First-principles data

Within r2SCAN meta-GGA, Ag4K3F12 (Im-3, no. 204) is found to have a reflectance at 450 nm of 66 %, a reflectance at 550 nm of 81 %, a reflectance at 633 nm of 82 % and a reflectance at 650 nm of 82 %. Sn4Zn3CuSr2 (P-4m2, no. 115) was studied in r2SCAN meta-GGA, where its reflectance at 450 nm equals 56 %, its reflectance at 550 nm equals 53 %, its reflectance at 633 nm equals 48 % and its reflectance at 650 nm equals 48 %. Within r2SCAN meta-GGA, Mn2Te3 (P63/mcm, no. 193) is found to have a reflectance at 450 nm of 39 %, a reflectance at 550 nm of 40 %, a reflectance at 633 nm of 45 % and a reflectance at 650 nm of 47 %. Ca2Au3Sn (Fmmm) was studied in r2SCAN meta-GGA, where its reflectance at 450 nm equals 47 %, its reflectance at 550 nm equals 48 %, its reflectance at 633 nm equals 64 % and its reflectance at 650 nm equals 67 %. InCu2Pd5 (I4/mmm, no. 139) was studied in r2SCAN meta-GGA, where its reflectance at 450 nm equals 57 %, its reflectance at 550 nm equals 62 %, its reflectance at 633 nm equals 64 % and its reflectance at 650 nm equals 65 %. Within r2SCAN meta-GGA, Ag5ZnAl6 (C2/m) is found to have a reflectance at 450 nm of 72 %, a reflectance at 550 nm of 73 %, a reflectance at 633 nm of 77 % and a reflectance at 650 nm of 77 %. Within r2SCAN meta-GGA, Mg5Rh6Al (Immm) is found to have a reflectance at 450 nm of 50 %, a reflectance at 550 nm of 54 %, a reflectance at 633 nm of 56 % and a reflectance at 650 nm of 55 %. Within r2SCAN meta-GGA, Pt3PdCa2As4 (P-4m2, no. 115) is found to have a reflectance at 450 nm of 33 %, a reflectance at 550 nm of 46 %, a reflectance at 633 nm of 62 % and a reflectance at 650 nm of 64 %. Within r2SCAN meta-GGA, In4Pd4Ca3 (Immm, no. 71) is found to have a reflectance at 450 nm of 44 %, a reflectance at 550 nm of 61 %, a reflectance at 633 nm of 66 % and a reflectance at 650 nm of 67 %. Within r2SCAN meta-GGA, PtPd2Cr (P4/mmm, no. 123) is found to have a reflectance at 450 nm of 58 %, a reflectance at 550 nm of 57 %, a reflectance at 633 nm of 67 % and a reflectance at 650 nm of 69 %. La3Ge3Si (Imm2, no. 44) was studied in r2SCAN meta-GGA, where its reflectance at 450 nm equals 43 %, its reflectance at 550 nm equals 41 %, its reflectance at 633 nm equals 44 % and its reflectance at 650 nm equals 45 %. Within r2SCAN meta-GGA, AlAgAu2 (Imm2, no. 44) is found to have a reflectance at 450 nm of 61 %, a reflectance at 550 nm of 70 %, a reflectance at 633 nm of 75 % and a reflectance at 650 nm of 76 %.